First-principles data

crystal	symmetry	system	method	remark	result
Ti5NbC3N3	P3m1	neutral N vacancy defect (site 2 of 3), 48 atoms/cell	DFT-HSE06	-	density of states within about 0.4 eV of the Fermi level 0.261 states/eV per atom
Cd3Zn3S2Se4	Pm	substitutional Te on the S site (next to 2 Cd and 2 Zn), 1 in every 4 substituted	MN12-SX	-	theoretical widest gap near the Fermi level 1.553 eV; theoretical gap between filled and empty levels 1.553 eV
Pd4Te	P-421c	(001) surface, 8.6 Å film	DFT-PBEsol	-	surface energy 1.26 J/m2
Pd3Ni7	C2/m	(100) surface plane, 12.7 Å thick	SevenNet-0 (machine-learned potential)	-	surface energy 1.73 J/m2
double perovskite Sr2CoNbO6	Fm-3m	neutral Sr vacancy defect, 40-atom cell, chemical potentials of the pure elements	DFT-PBEsol	doubtful	formation energy 6.90 eV
BaAu3Si	R3m	(11-20) surface plane, 16.9 Å thick	DFT-r2SCAN	doubtful: the cells may differ in a second way, such as a distortion that only some of them made, so their differences needn't come from the stated change	work function 4.19 eV
Ti3AgCu4	Pmm2	substitutional In on the Ag site, 1 in every 4 substituted	SG4	-	density of states within about 0.4 eV of the Fermi level 0.835 states/eV per atom
Ni3Si	I4/mmm	(100) surface, 5.2 Å film	DFT-PBEsol	-	work function 4.93 eV
CdI2-type hafnium(IV) telluride	-	substitutional Nb on the Hf site, 1 in every 9 substituted	rVV10	-	substitution energy 1.47 eV
Hf2SnS5Te	P3m1	neutral Te self-interstitial, 36 atoms/cell	HSE06+D3(BJ)	doubtful	density of states within about 0.4 eV of the Fermi level 0.067 states/eV per atom
Ag3Bi3ZrS8	R-3m	-	DFT-r2SCAN	-	formation energy -0.60 eV/atom
Y3Pd3ZnCd2	Amm2	-	optPBE-vdW	doubtful: it includes the strain energy of another functional's geometry	formation energy -0.73 eV/atom
Sr2Zr3O8	C2/m	(110) surface plane, 16.9 Å thick	DFT-r2SCAN	-	surface energy 1.06 J/m2
VMn2Se3	Pm	neutral Se vacancy defect (next to 2 Mn and 2 V), 24 atoms/cell	rVV10	doubtful	net spin moment of the cell 0.111 μB; largest spin moment on one atom 3.578 μB
MnPt2Se6	-	neutral Se vacancy (next to 1 Mn and 2 Pt) in a sheet, 27-atom cell	DFT-r2SCAN	-	height between the outermost atoms 2.828 Å; mean outward shift of the defect site's first shell of neighbours 0.039 Å; largest shift of a host atom 0.205 Å
Li5AgO4	C2/m	-	DFT-r2SCAN	-	onset of strong absorption (10 per μm) 2.317 eV; reflectance at 589 nm 21.98 %; refractive index at 589 nm 2.763; extinction coefficient at 589 nm 0.079; refractive index at 193 nm 1.486; extinction coefficient at 193 nm 0.822
In3AlAs2Sb2	Amm2	substitutional Hg on the In site (site 2 of 2), 1 in every 12 substituted	DFT-r2SCAN	-	theoretical gap between filled and empty levels 0.000 eV
AgCu2Al4	R-3m	-	DFT-r2SCAN	-	lattice constant a 2.788 Å; lattice constant c 46.13 Å; density 5.502 g/cm³; mean distance to the nearest neighbour 2.643 Å; shortest distance between two atoms 2.546 Å
Sn4Ge3Si9	Pm	neutral Ge self-interstitial, 32 atoms/cell	DFT-HSE06	-	theoretical widest gap near the Fermi level 0.474 eV; theoretical gap between filled and empty levels 0.000 eV
Nb6Ag3Hg	Amm2	-	DFT-r2SCAN	-	bulk modulus 150 GPa
tetragonal spinel GeCu2O4	-	substitutional Cl on the O site, 1 in every 16 substituted	BEEF-vdW	doubtful: it includes the strain energy of another functional's geometry	substitution energy 1.60 eV
BaMg3	Fm-3m	(110) surface plane, 22.0 Å thick	vdW-DF-cx	doubtful: it includes the strain energy of another functional's geometry	surface energy 0.80 J/m2
Sc3Pt2Sn3	P-62m	(10-10) surface plane, 19.3 Å thick	HISS	doubtful: it includes the strain energy of another functional's geometry	surface energy 1.52 J/m2
PtSbTe	P213	(001) surface plane, 9.8 Å thick	DFT-HSE06	-	work function 4.66 eV
Föppl-structure dilithium peroxide	-	substitutional Be on the Li site (site 2 of 2), 1 in every 16 substituted	DFT-r2SCAN	-	lattice constant a 3.096 Å; lattice constant c 7.853 Å; mean distance from the doped site to its 6 nearest neighbours 1.891 Å; change in volume per atom 1.689 %
Au3Ge2	P-1	(100) surface plane, 9.8 Å thick	DFT-r2SCAN	-	theoretical band gap 0.00 eV
W2MoReS8	Imm2	neutral Mo-on-W antisite defect, 24-atom cell, chemical potentials of the pure elements	PET-OMat-S (machine-learned potential)	doubtful: it includes the strain energy of another functional's geometry	formation energy -0.21 eV
GaBNP	C2/m	sheet, layer count 1	rVV10	-	ionization energy 5.50 eV
NaGeBiTe3	P3m1	-	HISS	-	theoretical smallest direct gap 1.760 eV
Ir2Al3	P-3m1	neutral Al interstitial, 45-atom cell, Al-rich	DFT (LDA)	doubtful: it includes the strain energy of another functional's geometry	formation energy -1.10 eV
Al6PAs3Sb2	P3m1	neutral P vacancy defect, 48-atom cell, chemical potentials of the pure elements	r²SCAN+D4	-	formation energy 3.88 eV
MgCdZnSeS2	C2	-	PET-OMat-S (machine-learned potential)	-	formation energy -0.92 eV/atom